First-principles data

Ba2GaPPd6 (space group R-3m); DFT-r2SCAN; field gradient Vzz (Ba): -4.37 ×10²¹ V/m²; field gradient's asymmetry (Ba): 0.00; quadrupole coupling size (Ba): 24.9 MHz; highest NQR line (Ba): 12.5 MHz; field gradient Vzz (Ga): -16.0 ×10²¹ V/m²; field gradient's asymmetry (Ga): 0.00
Cl6Cs2MnSr (space group Fm-3m); r²SCAN+U+rVV10; field gradient Vzz (Cs): 0.00 ×10²¹ V/m²; field gradient Vzz (Sr): 0.00 ×10²¹ V/m²; field gradient Vzz (Mn): 0.00 ×10²¹ V/m²; field gradient Vzz (Cl): 5.57 ×10²¹ V/m²; field gradient's asymmetry (Cl): 0.00; quadrupole coupling size (Cl): 11.0 MHz
GeO6Se2 (space group Pa-3); DFT-r2SCAN; field gradient Vzz (Ge): 0.40 ×10²¹ V/m²; field gradient's asymmetry (Ge): 0.00; quadrupole coupling size (Ge): 1.92 MHz; highest NQR line (Ge): 0.319 MHz; field gradient Vzz (Se): -34.0 ×10²¹ V/m²; field gradient's asymmetry (Se): 0.00
FeH6NO6P2 (space group P63mc); r²SCAN+U+rVV10; field gradient Vzz (N): -0.126 ×10²¹ V/m²; field gradient's asymmetry (N): 0.00; quadrupole coupling size (N): 0.062 MHz; highest NQR line (N): 0.047 MHz; field gradient Vzz (Fe): 1.70 ×10²¹ V/m²; field gradient's asymmetry (Fe): 0.00
Ba3CaO6Sb2 (space group P-3m1); DFT-r2SCAN; field gradient Vzz (Ca): -0.57 ×10²¹ V/m²; field gradient's asymmetry (Ca): 0.00; quadrupole coupling size (Ca): 0.561 MHz; highest NQR line (Ca): 0.120 MHz; field gradient Vzz (Sb): -20.8 ×10²¹ V/m²; field gradient's asymmetry (Sb): 0.00
Br4IPd (space group P-1); r²SCAN+rVV10; field gradient Vzz (I): 158 ×10²¹ V/m²; field gradient's asymmetry (I): 0.07; quadrupole coupling size (I): 2635 MHz; highest NQR line (I): 790 MHz
Mg2Rh3Sb (space group Cmmm); DFT-r2SCAN; field gradient Vzz (Sb): 1.82 ×10²¹ V/m²; field gradient's asymmetry (Sb): 0.79; quadrupole coupling size (Sb): 23.9 MHz; highest NQR line (Sb): 6.54 MHz
GeWZr (space group Pnma); DFT-r2SCAN; field gradient Vzz (Ge): -2.41 ×10²¹ V/m²; field gradient's asymmetry (Ge): 0.54; quadrupole coupling size (Ge): 11.4 MHz; highest NQR line (Ge): 1.86 MHz
Ba4Mg3In (space group P4/mmm); DFT-r2SCAN; field gradient Vzz (In): -5.24 ×10²¹ V/m²; field gradient's asymmetry (In): 0.00; quadrupole coupling size (In): 97.8 MHz; highest NQR line (In): 16.3 MHz
MoW2 (space group Fmmm); DFT-r2SCAN; field gradient Vzz (W): -1.55 ×10²¹ V/m²; field gradient's asymmetry (W): 0.76; field gradient Vzz (Mo): 1.20 ×10²¹ V/m²; field gradient's asymmetry (Mo): 0.90; quadrupole coupling size (Mo): 0.639 MHz; highest NQR line (Mo): 0.172 MHz
Cu4ScTiZn2 (space group P4/mmm); DFT-r2SCAN; field gradient Vzz (Sc): -0.38 ×10²¹ V/m²; field gradient's asymmetry (Sc): 0.00; quadrupole coupling size (Sc): 2.02 MHz; highest NQR line (Sc): 0.434 MHz; field gradient Vzz (Ti): 0.03 ×10²¹ V/m²; field gradient Vzz (Cu): 0.48 ×10²¹ V/m²
Au2CaGaZn (space group I-4m2); DFT-r2SCAN; field gradient Vzz (Ca): 2.43 ×10²¹ V/m²; field gradient's asymmetry (Ca): 0.00; quadrupole coupling size (Ca): 2.39 MHz; highest NQR line (Ca): 0.513 MHz; field gradient Vzz (Zn): -0.71 ×10²¹ V/m²; field gradient's asymmetry (Zn): 0.00